PBE predicts that the (10-10) surface plane of Mg5In (space group P-62m) (9.6 Å film) has a surface energy per unit area of 0.70 J m⁻².